DFT results

- Pd$_{2}$Am (Fd$\bar{3}$m, cubic): DFT-r2SCAN lightness (L*) 80, colour parameter a* -2, CIE b* 2, chroma in the CIE L*a*b* colour space 3
- PdRb$_{2}$S$_{2}$ (Immm, orthorhombic): DFT-HSE06 calculated E$_{g}$^dir 2.84 eV, calculated SOC-corrected band gap 2.28 eV
- PaRb$_{3}$Sb$_{3}$Se$_{8}$ (R$\bar{3}$m, rhombohedral): r2SCAN+rVV10 atomic volume 32 Å³ per atom
- V$_{2}$PdAgS$_{4}$ (P$\bar{3}$m1, trigonal): DFT-r2SCAN mean net atomic charge of Ag from Bader analysis 0.30 e, mean net atomic charge of Pd from Bader analysis 0.18 e, mean net atomic charge of V from Bader analysis 1.42 e, mean net atomic charge of S from Bader analysis -0.83 e